DFT results

- ordered Hf2.5Ti1.5Ta3 (space group Pm): DFT-PBEsol electronic density of states near the Fermi level (within about 0.4 eV) 1.262 states/eV per atom
- BeCd5Te6 (space group P3m1): DFT-r2SCAN cell volume per atom 33.3 Å³ per atom
- Nb2Co3NiSi4 (space group P-4m2): PET-OMat-S (machine-learned potential) C44 88.67 GPa, Poisson's ratio (Voigt–Reuss–Hill average) 0.298, polycrystalline P-wave velocity 6.788 km/s, polycrystalline transverse sound velocity 3.643 km/s, Debye temperature from elastic constants 516.3 K
- Zn4MnSe4Te (space group I-4): DFT-r2SCAN maximum spin magnetic moment on a single atom 4.444 Bohr magnetons, orbital magnetic moment of the most magnetic element 0.011 Bohr magnetons